DFT results

| crystal | space group | theory | remark | result |
|---|---|---|---|---|
| Li₂O(111) [Fm-3m] on top of SnSe(100) [Pnma] | - | r2SCAN+rVV10 | - | ideal work of separation (W_sep) 0.355 J m⁻²; minimum atom–atom distance between film and substrate 2.89 Å; interface dipole (ID) -0.516 eV |
| Na on Ge(100) | - | DFT-r2SCAN | - | γ_int -0.0963 J m⁻² |
| BaF₂(110) [Fm-3m] deposited on PbBr₂(100) [Pnma] | - | r2SCAN+rVV10 with HSE06 band edges | - | band offset VBM(BaF₂) − VBM(PbBr₂) -0.369 eV; band offset CBM(BaF₂) − CBM(PbBr₂) 4.95 eV |
| Y₃Ge₄(001) [Cmcm] on top of KF(100) [Fm-3m] | - | r2SCAN+rVV10 | this method failed a lab check: work of separation | ideal work of separation (W_sep) 0.533 J m⁻² |
| R-3m GeSb2Te4(0001) on R-3c Al2O3(0001) | - | r2SCAN+rVV10 | - | ideal work of separation (W_sep) 0.426 J m⁻²; minimum atom–atom distance between film and substrate 2.98 Å; interface dipole (ID) -0.716 eV |
| orthorhombic Ca₄Ge₃Si | Pmm2 | DFT-r2SCAN | - | volume 24.4 Å³ per atom |
| Ti(0001) [P6₃/mmc] on top of C(0001) [P6₃/mmc] | - | r2SCAN+rVV10 | - | ideal work of separation (W_sep) 2.11 J m⁻²; minimum atom–atom distance between film and substrate 2.19 Å; Φ(Ti) − Φ(C) 0.332 eV |
| Zr on Ge(110) | - | r2SCAN with HSE06 band edges | - | electron Schottky barrier 0.622 eV; hole Schottky barrier 0.0303 eV |
| Si/Si₀.₆₈₇₅Ge₀.₁₈₇₅Sn₀.₁₂₅ heterojunction grown on Ge₀.₉₉Sn₀.₀₁(001) | - | HSE06 + spin-orbit coupling | - | band offset CBM(Si₀.₆₈₇₅Ge₀.₁₈₇₅Sn₀.₁₂₅) − CBM(Si) 0.436 eV; band offset VBM(Si) − VBM(Si₀.₆₈₇₅Ge₀.₁₈₇₅Sn₀.₁₂₅) -0.186 eV; theoretical band gap of Si 0.442 eV; theoretical band gap of Si₀.₆₈₇₅Ge₀.₁₈₇₅Sn₀.₁₂₅ 0.693 eV |
| Pm-3m CoAl(110) on P-31m Li2ZrF6(10-10) | - | r2SCAN+rVV10 with HSE06 band edges | this method failed a lab check: a barrier's change between two metals on one substrate | electron Schottky barrier 2.90 eV; hole Schottky barrier 6.08 eV |
| R-3m CdCl2(0001) on R-3m Sr2NI(11-20), fit 2 | - | r2SCAN+rVV10 with HSE06 band edges | - | band offset VBM(CdCl₂) − VBM(Sr₂NI) -3.94 eV; band offset CBM(CdCl₂) − CBM(Sr₂NI) -1.88 eV |
| Sb2Te3 on PdSe2 | - | HSE06 with r2SCAN's spin-orbit shift | - | theoretical band gap of PdSe₂ 2.25 eV; theoretical band gap of Sb₂Te₃ 0.718 eV |
| PtTe₂/monolayer WS₂ | - | r2SCAN+rVV10 | - | unrelaxed W_sep 0.278 J m⁻²; interfacial separation d_int 3.50 Å; contact work function 4.39 eV; vacuum level change (sheet-covered minus bare surface) 0.0748 eV |
| Im-3m Na(100) on Fm-3m NaBr(100) | - | r2SCAN+rVV10 with HSE06 band edges | this method failed a lab check: a barrier's change between two metals on one substrate | electron Schottky barrier 0.581 eV; hole Schottky barrier 4.76 eV |
| Fm-3m Li2O(111) on R-3m YOF(0001) | - | r2SCAN+rVV10 | - | ideal work of separation (W_sep) 0.322 J m⁻²; minimum atom–atom distance between film and substrate 2.14 Å; interface dipole (ID) -0.107 eV |
| F-43m CuCl(110) on C2221 Y3TaO7(100), fit 2 | - | r2SCAN+rVV10 with HSE06 band edges | - | band offset VBM(CuCl) − VBM(Y₃TaO₇) 1.63 eV; band offset CBM(CuCl) − CBM(Y₃TaO₇) -1.07 eV |